Formula & Space group & System & Method & Remark & Result \\
\hline
CsCl-type cobalt monosilicide & - & -0.8% uniaxial strain parallel to [001] & rSCAN & - & mean Fermi speed 2.577 10⁵ m/s; electron spin polarization in an energy window around EF -65.21 %; maximum atom-resolved spin moment 0.930 μB \\
InNb₃ & P4/mmm, #123 & - & HISS & doubtful & mean Fermi speed 4.097 10⁵ m/s \\
PdSe & P63/mmc & - & vdW-DF2 & doubtful & mean Fermi speed 3.994 10⁵ m/s \\
SnAuAg₂ & P3m1, #156 & using the Ag₂CuSn cell parameters & r²SCAN & doubtful & mean Fermi speed 9.924 10⁵ m/s \\
indium bismuthide & P4/mmm, #123 & under 4 GPa & LDA & doubtful & mean Fermi speed 8.895 10⁵ m/s \\
InCuAg₂ & P3m1, #156 & under 4 GPa & PBEsol & - & mean Fermi speed 10.72 10⁵ m/s \\
GaCuPt₂ & P4/mmm, #123 & - & PBEsol & doubtful & mean Fermi speed 5.183 10⁵ m/s \\
WHfCSi & R3m, #160 & - & r²SCAN & - & mean Fermi speed 3.683 10⁵ m/s \\
IrLa₂Ba & R3̄m, #166 & - & LDA (VWN) & doubtful & mean Fermi speed 2.902 10⁵ m/s \\
PuSi₃ & Pm3̄m, #221 & - & r²SCAN & not the ground state & mean Fermi speed 2.958 10⁵ m/s; electron spin polarization in an energy window around EF 47.39 %; maximum atom-resolved spin moment 4.784 μB \\
hcp Ta & P63/mmc & - & WC & doubtful & mean Fermi speed 4.537 10⁵ m/s \\
Hf2GaC & R3m & at 8 GPa & HSE06 & - & mean Fermi speed 7.548 10⁵ m/s \\
Ga₂NdSb & P4/mmm, #123 & - & r²SCAN & doubtful & mean Fermi speed 2.898 10⁵ m/s \\
PtNb & R3̄m, #166 & - & PBEsol & doubtful & mean Fermi speed 5.883 10⁵ m/s \\
Li₂IrMg & F4̄3m, #216 & - & mBEEF & doubtful & mean Fermi speed 6.387 10⁵ m/s \\
Hg3Ag & Pmm2 & on the lattice of Au3Ag & WC & doubtful & mean Fermi speed 13.11 10⁵ m/s \\
tantalum nitride & P6₃mc, #186 & - & LDA & doubtful & mean Fermi speed 2.857 10⁵ m/s \\
ZnAuNi₂ & I4/mmm, #139 & -2.25% equibiaxial strain in (001), other strain components zero & r²SCAN & - & mean Fermi speed 3.344 10⁵ m/s; mean in-plane stress σ∥ (positive = tensile) -9.304 GPa \\
yttrium bismuthide & Pm3̄m, #221 & using the ScBi cell parameters & HSE06 & doubtful & mean Fermi speed 4.131 10⁵ m/s \\
Au₂Nb & P6/mmm, #191 & -4.5% equibiaxial strain in (112̄0), other strain components zero & LDA & doubtful & mean Fermi speed 6.029 10⁵ m/s \\
awaruite (FeNi₃) & - & +4.5% (111) biaxial strain & rMS-RPBEl & doubtful & mean Fermi speed 3.439 10⁵ m/s \\
hcp Pt & P63/mmc & - & r²SCAN+rVV10 & doubtful & mean Fermi speed 3.883 10⁵ m/s \\
3R-NbS2 & R3m & +3% uniaxial strain along [11-20], other dimensions held & TASK & - & mean Fermi speed 2.131 10⁵ m/s \\
silicon & R3̄m, #166 & - & SOGGA & doubtful & mean Fermi speed 14.80 10⁵ m/s \\
IrRu & P3̄m1, #164 & -3% (0001) biaxial strain & PBEsol & - & mean Fermi speed 5.415 10⁵ m/s; strain energy per atom 62.62 meV/atom; mean in-plane stress σ∥ (positive = tensile) -26.20 GPa \\
BiMg & P6₃/mmc, #194 & - & vdW-DF-C09 & - & mean Fermi speed 7.000 10⁵ m/s \\
hcp titanium & - & +4.5% [0001]/[112̄0] shear strain & SG4 & - & mean Fermi speed 2.616 10⁵ m/s; strain energy per atom 4.819 meV/atom; shear stress τ 1.958 GPa \\
Rh₂FeGe & Fm3̄m, #225 & - & PBEsol & - & mean Fermi speed 1.870 10⁵ m/s; electron spin polarization in an energy window around EF -71.27 %; maximum atom-resolved spin moment 2.902 μB \\
AgAl & Pmma, #51 & - & rSCAN & doubtful & mean Fermi speed 9.318 10⁵ m/s \\
Hf2Sn & I4/mmm & - & WC & - & mean Fermi speed 3.369 10⁵ m/s \\
MnCd2 & P4/mmm & on the lattice of MnAl2 & r²SCAN & doubtful & mean Fermi speed 5.785 10⁵ m/s; Hill shear modulus 65.69 GPa; modulus of elasticity (Hill average) 179.1 GPa; elastic tensor component C11 349.9 GPa; elastic tensor component C12 90.37 GPa; elastic tensor component C13 177.9 GPa \\
ordered Mg₀.₅Zn₀.₅Ag & P4/mmm, #123 & using the MgAg₂Sn cell parameters & HISS & doubtful & mean Fermi speed 14.32 10⁵ m/s \\